Crystal & Space group & Theory & Result \\
\hline
Ba3Sc2O5Se & P4/mmm & r2SCAN & average electron effective mass 0.63 mₑ \\
C$_9$H$_3$BrOS$_2$ & P$\bar{1}$, triclinic & HSE06 & calculated minimum direct energy gap 2.75 eV; calculated band gap with SOC 2.72 eV \\